First-principles data

At the a learned potential, on slabs that it relaxed and DFT didn't level, Sr2LaBiO6 (P21/c) shows a ⟨γ⟩_Wulff (MLIP-relaxed slabs, not DFT-relaxed) of 1.11 J m⁻², a fractional contribution of the dominant facet family to the Wulff surface area, using MLFF-relaxed rather than DFT-relaxed slabs of 27 %, a flatness of the Wulff construction from slabs optimized with a machine-learned interatomic potential and not with DFT of 1.04, a Wulff shape elongation (MLIP-relaxed slabs, no DFT relaxation) of 1.02 and a sphericity Ψ of the Wulff construction from slabs optimized with a machine-learned interatomic potential and not with DFT of 0.94.
At the a learned potential, on slabs that it relaxed and DFT didn't level, Ba3MoN4 (Pbca, no. 61) (face: (1 0 2)) shows a ⟨γ⟩_Wulff (MLIP-relaxed slabs, not DFT-relaxed) of 0.77 J m⁻², a fractional contribution of the dominant facet family to the Wulff surface area, using MLFF-relaxed rather than DFT-relaxed slabs of 47 %, a flatness of the Wulff construction from slabs optimized with a machine-learned interatomic potential and not with DFT of 1.188, a Wulff shape elongation (MLIP-relaxed slabs, no DFT relaxation) of 1.16, a sphericity Ψ of the Wulff construction from slabs optimized with a machine-learned interatomic potential and not with DFT of 0.88 and a Wulff area fraction of {102} from slabs relaxed with a machine-learned potential and not with DFT of 9 %.
At the a learned potential, on slabs that it relaxed and DFT didn't level, Sr3Bi2O (Cmcm) shows a ⟨γ⟩_Wulff (MLIP-relaxed slabs, not DFT-relaxed) of 0.613 J m⁻², a fractional contribution of the dominant facet family to the Wulff surface area, using MLFF-relaxed rather than DFT-relaxed slabs of 22 %, a flatness of the Wulff construction from slabs optimized with a machine-learned interatomic potential and not with DFT of 1.21, a Wulff shape elongation (MLIP-relaxed slabs, no DFT relaxation) of 1.02 and a sphericity Ψ of the Wulff construction from slabs optimized with a machine-learned interatomic potential and not with DFT of 0.95.
According to a learned potential, on slabs that it relaxed and DFT didn't, Hf3In5 (Cmmm, no. 65) has a ⟨γ⟩_Wulff (MLIP-relaxed slabs, not DFT-relaxed) of 1.27 J m⁻², a fractional contribution of the dominant facet family to the Wulff surface area, using MLFF-relaxed rather than DFT-relaxed slabs of 71.9 %, a flatness of the Wulff construction from slabs optimized with a machine-learned interatomic potential and not with DFT of 1.02, a Wulff shape elongation (MLIP-relaxed slabs, no DFT relaxation) of 1.05 and a sphericity Ψ of the Wulff construction from slabs optimized with a machine-learned interatomic potential and not with DFT of 0.92.
According to a learned potential, on slabs that it relaxed and DFT didn't, Ruddlesden-Popper Sr3Mn2O7 (face: (0 0 1)) has a ⟨γ⟩_Wulff (MLIP-relaxed slabs, not DFT-relaxed) of 1.00 J m⁻², a fractional contribution of the dominant facet family to the Wulff surface area, using MLFF-relaxed rather than DFT-relaxed slabs of 45 %, a flatness of the Wulff construction from slabs optimized with a machine-learned interatomic potential and not with DFT of 1.48, a Wulff shape elongation (MLIP-relaxed slabs, no DFT relaxation) of 1, a sphericity Ψ of the Wulff construction from slabs optimized with a machine-learned interatomic potential and not with DFT of 0.84 and a Wulff area fraction of {001} from slabs relaxed with a machine-learned potential and not with DFT of 45.4 %.
At the a learned potential, on slabs that it relaxed and DFT didn't level, Ge2Te2S (Fdd2, no. 43) shows a ⟨γ⟩_Wulff (MLIP-relaxed slabs, not DFT-relaxed) of 0.29 J m⁻², a fractional contribution of the dominant facet family to the Wulff surface area, using MLFF-relaxed rather than DFT-relaxed slabs of 86 %, a flatness of the Wulff construction from slabs optimized with a machine-learned interatomic potential and not with DFT of 1.35, a Wulff shape elongation (MLIP-relaxed slabs, no DFT relaxation) of 1.46 and a sphericity Ψ of the Wulff construction from slabs optimized with a machine-learned interatomic potential and not with DFT of 0.83.
According to a learned potential, on slabs that it relaxed and DFT didn't, Li5Tl2 (R-3m, no. 166) has a ⟨γ⟩_Wulff (MLIP-relaxed slabs, not DFT-relaxed) of 0.724 J m⁻², a fractional contribution of the dominant facet family to the Wulff surface area, using MLFF-relaxed rather than DFT-relaxed slabs of 28 %, a flatness of the Wulff construction from slabs optimized with a machine-learned interatomic potential and not with DFT of 1.01, a Wulff shape elongation (MLIP-relaxed slabs, no DFT relaxation) of 1 and a sphericity Ψ of the Wulff construction from slabs optimized with a machine-learned interatomic potential and not with DFT of 0.96.
According to a learned potential, on slabs that it relaxed and DFT didn't, Gd6WO12 (R-3) has a ⟨γ⟩_Wulff (MLIP-relaxed slabs, not DFT-relaxed) of 1.07 J m⁻², a fractional contribution of the dominant facet family to the Wulff surface area, using MLFF-relaxed rather than DFT-relaxed slabs of 64 %, a flatness of the Wulff construction from slabs optimized with a machine-learned interatomic potential and not with DFT of 1.11, a Wulff shape elongation (MLIP-relaxed slabs, no DFT relaxation) of 1 and a sphericity Ψ of the Wulff construction from slabs optimized with a machine-learned interatomic potential and not with DFT of 0.862.
According to a learned potential, on slabs that it relaxed and DFT didn't, ordered Hf0.75Zr2.25O (R32, no. 155) (face: (0 0 1)) has a ⟨γ⟩_Wulff (MLIP-relaxed slabs, not DFT-relaxed) of 2.13 J m⁻², a fractional contribution of the dominant facet family to the Wulff surface area, using MLFF-relaxed rather than DFT-relaxed slabs of 54 %, a flatness of the Wulff construction from slabs optimized with a machine-learned interatomic potential and not with DFT of 1, a Wulff shape elongation (MLIP-relaxed slabs, no DFT relaxation) of 1.04, a sphericity Ψ of the Wulff construction from slabs optimized with a machine-learned interatomic potential and not with DFT of 0.96 and a Wulff area fraction of {001} from slabs relaxed with a machine-learned potential and not with DFT of 10 %.
According to a learned potential, on slabs that it relaxed and DFT didn't, barium orthoarsenate (Ba3(AsO4)2) (R-3m, no. 166) has a ⟨γ⟩_Wulff (MLIP-relaxed slabs, not DFT-relaxed) of 0.77 J m⁻², a fractional contribution of the dominant facet family to the Wulff surface area, using MLFF-relaxed rather than DFT-relaxed slabs of 22 %, a flatness of the Wulff construction from slabs optimized with a machine-learned interatomic potential and not with DFT of 1.23, a Wulff shape elongation (MLIP-relaxed slabs, no DFT relaxation) of 1 and a sphericity Ψ of the Wulff construction from slabs optimized with a machine-learned interatomic potential and not with DFT of 0.96.
At the a learned potential, on slabs that it relaxed and DFT didn't level, SrCuF4 (I4/mcm) shows a ⟨γ⟩_Wulff (MLIP-relaxed slabs, not DFT-relaxed) of 0.64 J m⁻², a fractional contribution of the dominant facet family to the Wulff surface area, using MLFF-relaxed rather than DFT-relaxed slabs of 54 %, a flatness of the Wulff construction from slabs optimized with a machine-learned interatomic potential and not with DFT of 1.04, a Wulff shape elongation (MLIP-relaxed slabs, no DFT relaxation) of 1 and a sphericity Ψ of the Wulff construction from slabs optimized with a machine-learned interatomic potential and not with DFT of 0.94.
At the a learned potential, on slabs that it relaxed and DFT didn't level, AgAl3As2Te2 (P-4m2, no. 115) shows a ⟨γ⟩_Wulff (MLIP-relaxed slabs, not DFT-relaxed) of 0.66 J m⁻², a fractional contribution of the dominant facet family to the Wulff surface area, using MLFF-relaxed rather than DFT-relaxed slabs of 38 %, a flatness of the Wulff construction from slabs optimized with a machine-learned interatomic potential and not with DFT of 1.57, a Wulff shape elongation (MLIP-relaxed slabs, no DFT relaxation) of 1 and a sphericity Ψ of the Wulff construction from slabs optimized with a machine-learned interatomic potential and not with DFT of 0.89.